DFT results

According to r2SCAN on HSE06 geometries, a Zr-for-Al substitution neighboring a B-for-Al substitution in 2H-aluminum nitride (charge -1, spin 1, about Cs symmetry, nucleus: Al with 4 N at 1.83 to 1.92 Å, 3.45 Å from the atom with the most spin, mean of 2 alike) (remark: sensitive to the k-mesh; the isotropic part lacks core polarization) has an isotropic component of the aluminum-27 hyperfine interaction of 12.0 MHz and a ²⁷Al dipolar hyperfine coupling b (A∥ = a_iso + 2b) of 0.67 MHz.
According to r2SCAN-D4//ωB97X-D3(BJ), the gas-phase oxidative addition Rh(MeCp) + CH4 → RhH(MeCp)(CH3) (remark: the same calculation in ωB97M-V missed its lab check on activation energies) has a relative enthalpy ΔH of the singlet TS in step 2 of 2 at 298 K (separated reactants as zero) of -24.4 kJ/mol.
According to r2SCAN meta-GGA, interstitial H at the metastable form of the coincidence interface of IrAl(110) with O-terminated α-quartz SiO2(0001) (Γ = 1/1.27 atoms/nm², 10:6 interface supercell, twisted by 0°, SiO2 lattice strained 1.4% and -0.6%) (remark: not checked against measurements; an idealized interface, with no sites tried inside the SiO2; the partner has distorted; the clean interface may be only metastable; the host has moments that may be an artifact; the fracture surfaces are metastable; the conductor would break within itself first; the bare oxygen-rich face may have a lower form) has an EFS^seg, bulk IrAl interstitial site to IrAl fracture surface (negative if bound) of -2.83 eV.
According to HISS, H at an interstitial site neighboring a Mg-for-Hf substitution in HZO in Pc, monoclinic (spin-polarized, total moment 1 μB at charge state +2 and 0 μB at charge state +1, not the lowest-energy structure but a metastable one at charge state +1) (remark: the host itself traps this carrier about as well; this method missed its lab check) has a (+2/+1) thermodynamic transition level above the valence band edge of 1.11 eV and a (+2/+1) thermodynamic transition level below the conduction band edge of 5.39 eV.
According to HSE06 on r2SCAN geometries, an In atom (bonded to 5 O; to 6 O without the defect; 3.88 Å from the defect) at an O vacancy holding one H (charge +1; as H on metal; the missing O was bonded to 2 In and 2 Ga; nearest metals Ga at 2.0 Å, In at 2.0 Å, In at 2.2 Å, Ga at 2.5 Å and Ga at 3.7 Å) in amorphous In-Ga-O with In:Ga = 2:1 (remark: such values missed their lab check, which had only other elements; a learned potential made the glass) has a QCC C_Q for In-115 of 359 MHz.
According to PBEsol on HSE06 geometries, Ta on Hf's site next to interstitial N in monoclinic HfO2 in P21/c (charge -3, spin 1/2, about C1 symmetry, nucleus: Ta with 6 O at 1.98 to 2.33 Å and 1 N at 2.10 Å, part of the defect and with the most spin) has a ∫(ρ↑ − ρ↓) dV over the atom's Voronoi cell of 0.544 electrons.
According to rev-vdW-DF2, CCHCHCHCHCC on θ-CuAl2(101), Al/Cu termination has a minimum bond length from adsorbed-species carbon to surface aluminum of 1.96 angstrom, a minimum bond length from adsorbed-species carbon to surface copper of 2.12 angstrom and a longest C-C bond length in the adsorbate of 1.42 angstrom.
At the PBEsol ΔSCF on r2SCAN+rVV10 geometries level, a C atom (in C5H16NSi, which has no bond to the surface; bonded to 3 H and N; C-N 1.48 Å) of reacted SiMe3(NMe2) (turned into C5H16NSi (with H from the slab, with no bond to the surface)) on amorphous Ta2O5 surface with OH at an areal density of 4.7 nm⁻² (adsorbed at a surface density of 0.79 × 10¹⁴ per cm²) (remark: not checked against measurements; one small patch, and a learned potential made the glass; the surface is metastable, as it has a lower form; other products may be lower) shows a C 1s core-level shift relative to C bonded to 3 H and one N in gas-phase SiMe3(NMe2) of 0.72 eV.
According to rev-vdW-DF2, the band of the Ga-O stretch of OH bonded to Ga (the higher in wavenumber of 2 such; one mode per cell) at the reacting site before the step O-H* + SiMe3(NMe2) → O-SiMe3* + HNMe2 on amorphous InGaZnO4 with 6.9 OH per nm² (1.2 nm² cell) (remark: one small patch, and a learned potential made the glass) has a d_avg of the bonds involved in the stretching mode of 1.807 angstrom.
At the ωB97M-V//r2SCAN+rVV10 level, the ligand transfer F* + TiBr4 → Br* + TiFBr3, which hands Br to a top Ga atom (originally bonded to 3 F and 2 O) on fluorinated β-Ga2O3(010), with 11.6 F per nm² (1.37 nm² cell) (remark: not checked against measurements; the surface is metastable, as it has a lower form) shows an E(most strongly bound state found) − E(separated reactants) of -2.41 eV and an energy change from the most tightly bound state found to the separated products of 1.61 eV.
According to r2SCAN-D4/SMD//B3LYP-D4 with 12 explicit outer waters, the aqueous equilibrium [B(C6H6O7)(OH)(H2O)] ⇌ [B(C6H5O7)(OH)]⁻ + H2O + H⁺ (ligand, in any protonation state: citrate) (remark: the same calculation in ωB97M-V/SMD missed its lab check; the method's mean absolute error on like measurements is 2.6 log units) has an acid ionization constant (pK_a) at 25 °C of 2.5.
At the ωB97M-V//ωB97X-D3(BJ) level, the gas-phase dissociative electron attachment e⁻ + LaCl2(OtBu) → LaCl(OtBu) + Cl⁻ (remark: not checked against measurements) shows a thermodynamic energy threshold E_thr at 0 K of 1.81 eV.
At the r2SCAN meta-GGA level, Zr on In's site next to a vacancy of In in bixbyite In2O3 in Ia-3 (in its lowest form at each charge) (remark: not checked against measurements) shows a lowest principal value of the defect elastic dipole, q = -2, Fermi energy at the valence-band maximum (expansion positive) of 2.6 eV, a middle principal elastic dipole moment at charge -2, Fermi level at VBM (sign convention: positive expands the crystal) of 3.6 eV and a largest elastic dipole eigenvalue at charge -2, Fermi energy at the valence-band maximum (positive if the lattice expands) of 8.7 eV.
According to DD-PBE0 on HSE06 geometries, Zr on Al's site next to Zr on Al's site in α-Al2O3 in R-3c (charge +1, spin 1/2, about D3 symmetry, nucleus: O with 4 Al at 1.81 to 1.98 Å, 4.49 Å from the atom with the most spin, mean of 6 alike) has an isotropic part of the ¹⁷O hyperfine tensor of -0.84 MHz, a ¹⁷O anisotropic HFCC A_aniso (A∥ = A_iso + 2A_aniso) of -0.24 MHz, a nuclear quadrupole coupling constant of ¹⁷O of 2.57 MHz and a ∫(ρ↑ − ρ↓) dV over the atom's Voronoi cell of 0.001 electrons.
According to r2SCAN+rVV10, the band of the C-C stretch of CH bonded to two C and Hf (mixed with the bend of CH bonded to two C and Hf; C-C stretch of CH3 bonded to C; the higher in wavenumber of 2 such; one mode per cell) at the reacting site after the step O-H* + Hf(MeCp)2Me(OMe) → O-Hf(MeCp)Me(OMe)* + MeCpH on α-cristobalite SiO2(101) with a single-silanol density of 4.9 nm⁻² (supercell cross-section 1.6 nm²) (remark: such values missed their lab check in r2SCAN+rVV10; the product may have lower forms) has a harmonic vibrational wavenumber ν̃ of 1522 1/cm and a harmonic vibrational frequency upon H-to-D isotopic substitution of 1477 1/cm.
According to r2SCAN+rVV10, Pb (single atom) / free-standing pristine 1L InSe (TS for passing through the sheet) has an absolute out-of-plane displacement from the sheet mid-plane of 1.14 angstrom.
According to rev-vdW-DF2, atomic B on the Ru(10-10) surface (1.4 B atoms/nm², most stable site) (remark: this method missed its lab check on pure metals) has an adsorption energy of B relative to gas-phase BH3 − 3/2 H2 (negative = exothermic) of -1.35 eV.
At the r2SCAN meta-GGA level, an O atom (neighbours Zn at 1.94 Å (which has 4 O), Zn at 1.95 Å (4 O), In at 2.11 Å (5 O); 3.9 Å from the defect) at an O vacancy (charge 0; the missing O was bonded to 1 In and 3 Zn; nearest metals Zn at 1.6 Å, Zn at 2.1 Å, Zn at 2.3 Å, In at 2.6 Å and Zn at 3.3 Å) in amorphous In-Zn-O with In:Zn = 1:5 (remark: such values missed their lab check; a learned potential made the glass) shows a ¹⁷O C_Q of -3.71 MHz and an EFG asymmetry parameter η of 0.74.
According to PBEsol ΔSCF on r2SCAN+rVV10 geometries, a Cl atom (bonded to 2 F, and to O of the surface) of intact adsorbed ClF3 on hydroxylated monoclinic ZrO2 (-111) facet with 4.5 μ-OH groups per nm² (adsorbed at a surface density of 0.75 × 10¹⁴ per cm²) (remark: not checked against measurements; at best metastable, as a reacted form is lower; less sure, as electrons probably drifted into a level that the hole pulls down) has a Cl 2p3/2 CLS relative to Cl coordinated to 3 F in an isolated ClF3 molecule of -4.61 eV.
At the r2SCAN meta-GGA level, an N vacancy with added S near the interface of SiO2 on the polar faces of GaN (1.3 Å into the GaN from interface 1, the Ga face, (0001), of GaN against SiO2) (remark: one site in one model; the defect moves or rebonds away from this site; includes a wider rearrangement of the stack; a lower state of another sort isn't counted; its rebonding leaves an atom further out short of a bond; not checked against measurements) shows a passivation reaction energy (negative if exothermic) exchanging atoms with orthorhombic S8 (Fermi level at mid-gap of GaN) of -2.12 eV and a passivation reaction energy (negative if exothermic) from H2S, releasing H2 (Fermi level at mid-gap of GaN) of -1.84 eV.
At the B2GP-PLYP-D3(BJ)//ωB97X-D3(BJ) level, the gas-phase dissociative ionization e⁻ + TeMe(NiPr2) → TeMe + NiPr2⁺ (rearranged) + 2 e⁻ (remark: not checked against measurements) shows a thermodynamic energy threshold E_thr at 0 K of 6.31 eV.
According to LAK on r2SCAN geometries, an O atom (bonded to 3 In and 1 Zn; 3.18 Å from the defect) at interstitial H (charge -1; as H on metal; nearest metals In at 1.9 Å, In at 2.0 Å, Zn at 2.7 Å, In at 2.9 Å and In at 3.5 Å) in amorphous In-Zn-O with In:Zn = 5:1 (remark: such values missed their lab check; a learned potential made the glass; usually not the lowest form at this charge; includes a lasting rearrangement of the glass) has a ¹⁷O C_Q of -1.66 MHz.
At the HISS level, an N dangling bond (backed by two Si) with added H near the interface of SiO2 on Si3N4 (model 2) (1.6 Å into the a-Si3N4 from interface 2) (remark: one site in one model; shallow levels aren't counted; a lower structure may be missing; the carrier is trapped on other atoms nearby) shows an energetically favored charge state with the Fermi level at the top of the valence band of amorphous Si3N4 of 1 e and a defect charge state with the Fermi level at the conduction band edge of amorphous Si3N4 of 0.00 e.
According to RPBE, chromium disilicide in P6_222, hexagonal (C40 structure, uniaxial tension along [10-10], all other stress components relaxed) has a true stress at 15% tensile strain of 22.8 GPa, a true stress at 16.2% tensile strain of 22.5 GPa and a true stress at 17.5% tensile strain of 21.8 GPa.
At the r2SCAN+rVV10 level, the etch step (*Si)(*SiH)2Si• + HCl(g) → (*Si)(*SiH)2SiCl + H(g) (the dangling bond taking Cl from HCl) on hydrogen-terminated silicon (110) with one Si-H bond per top-layer atom (supercell cross-section 1.25 nm²) shows a zero-point energy correction to the adsorption energy prior to reaction of 0.01 eV and a zero-point correction ΔE_ZPE to the energy of reaction from isolated reactants to isolated products of -0.14 eV.
At the r2SCAN meta-GGA level, a B monovacancy neighboring antisite As on the B sublattice in cubic boron arsenide (ground-state structure at each charge state q) (remark: not checked against measurements) shows a P_min (q = 0), lowest principal value of the elastic dipole tensor Pij (P > 0 for expansion) of 6.3 eV, a second-largest principal component of the elastic dipole tensor for charge state 0 (positive if the defect expands the lattice) of 10.7 eV and a maximum eigenvalue of the elastic dipole tensor Pij for q = 0 (positive = expansive) of 18.1 eV.
According to LAK on r2SCAN geometries, an O atom (bonded to 2 In and 1 Ga at 1.81 to 2.18 Å) in a-In–Ga–Zn–O with cation ratio In:Ga:Zn = 2:3:1 (quenched, defect-free, sample ID 4) (remark: such values missed their lab check; a learned potential made the glass) has a ¹⁷O C_Q of 4.92 MHz.
At the rev-vdW-DF2 level, the reaction AlH(CH3)2* → AlH(CH3)* + CH3* on Al/Ni-terminated NiAl(110) precovered with 3.0 (EtCp) per nm² (1.64 nm² cell) (remark: the saddle has no imaginary mode on a rigid slab) shows a stretched Al-C bond length in the TS geometry (bond breaking) of 2.85 angstrom, a total net Bader charge of the adsorbed species in the TS geometry of -0.08 e and a zero-point energy correction to the forward activation energy of -0.03 eV.
At the r2SCAN meta-GGA level, cleavage along the (111) plane of trinickel silicide in Pm-3m, cubic (L1₂, split between two mixed Ni+Si planes spaced 2.00 Å apart) (remark: r2SCAN probably overstates the clean faces' magnetism) shows a rigid decohesion energy at an opening of 1.4 Å of 3.312 J/m², a rigid decohesion energy at an opening of 1.9 Å of 3.831 J/m², a rigid decohesion energy at an opening of 2.6 Å of 4.136 J/m², a rigid decohesion energy at an opening of 3.6 Å of 4.264 J/m² and a decohesion energy for complete rigid separation of 4.306 J/m².
At the rev-vdW-DF2 level, an ordered monolayer of the carboxylic acid C9H18O2 (R-COOH → RCOO* + ½ H2, R = octyl) on uncoated beta-Mo2N(001) (5.54 molecules/nm², 1 per cell) (remark: r2SCAN+rVV10's magnetism here may be an artefact) shows a number of gauche torsions along the tails, Ng of 0 per cell, a ⟨N_bonds⟩ (molecule–surface) of 2 per molecule and a mean d(O_mol–Mo_surf) of 2.10 angstrom.
At the r2SCAN+rVV10 level, the band of the antisymmetric C-H stretch of CH3 bonded to Mg and Si (mixed with the antisymmetric C-H stretch of CH3 bonded to Si; 2 modes per cell) at the reacting site after the step SiMe3(NMe2) → SiMe3* + NMe2* on MgO(100), clean surface (supercell cross-section 1.4 nm²) (remark: such values missed their lab check in r2SCAN+rVV10; the product may have lower forms) shows an intensity-weighted average harmonic wavenumber of 3070 1/cm, an anharmonic wavenumber ν̃_anh (Morse approximation) of 2942 1/cm and a harmonic vibrational frequency upon H-to-D isotopic substitution of 2266 1/cm.
At the r2SCAN meta-GGA level, a Zn atom (bonded to 4 O; 3.42 Å from the defect) at an O vacancy (charge +2; the missing O was bonded to 3 Ga; nearest metals Ga at 2.7 Å, Ga at 2.7 Å, Ga at 3.3 Å, Zn at 3.3 Å and Ga at 3.3 Å) in amorphous Ga-Zn-O with Ga:Zn = 2:1 (remark: not checked against measurements; a learned potential made the glass; without the cell's charged background, about 0.2 eV higher per unit of positive charge; with the core hole its sign may differ) shows a Zn 1s BE shift (initial state only) vs. mean Zn BE of the defect-free film of -0.33 eV and an initial-state Zn 1s core-level binding energy shift relative to the same atom in the defect-free structure of -0.09 eV.